Calculated properties

DFT (PBEsol) run on hcp tin(10-11) surface [P63/mmc], 10.2 Å thick film finished: density of states within about 0.2 eV of the Fermi energy = 0.632 states/eV per atom
DFT (r2SCAN) run on LaAu(001) surface [Pnma], 11.8 Å thick film finished: density of states within about 0.2 eV of the Fermi energy = 1.044 states/eV per atom
hybrid DFT (HSE06) run on RuCo2Ni(11-20) surface [R3m], 5.1 Å thick film (remark: doubtful: the run may have ended in a false, metastable or unconverged electronic or spin state) finished: density of states within about 0.2 eV of the Fermi energy = 0.207 states/eV per atom, spin polarisation near the Fermi level = 41.95 %, largest atomic spin magnetic moment = 2.213 Bohr magnetons
r2SCAN+D3(BJ)-ATM+SOC run on L12 Pt3Sn(311) surface, 6.0 Å thick film finished: density of states within about 0.2 eV of the Fermi energy = 0.659 states/eV per atom
HISS+SOC run on Ta2ReS5Se [Cm], two-dimensional crystal, number of layers: 1 finished: density of states within about 0.2 eV of the Fermi energy = 0.324 states/eV per atom
DFT (LDA) run on NbPd(110) surface [P4/mmm], 9.8 Å thick film finished: density of states within about 0.2 eV of the Fermi energy = 0.975 states/eV per atom
DFT (LDA) run on LaCrAs2, (11-20)-oriented slab, ~8 Å thick, indexed on the ordered crystal's axes finished: density of states within about 0.2 eV of the Fermi energy = 0.503 states/eV per atom, spin polarisation near the Fermi level = 23.93 %, largest atomic spin magnetic moment = 3.350 Bohr magnetons
DFT (r2SCAN) run on PdZrSb2, (100)-oriented slab, ca. 8 Å thick, in the ordered crystal's own setting, outermost Sb sites occupied by Sn finished: density of states within about 0.2 eV of the Fermi energy = 0.631 states/eV per atom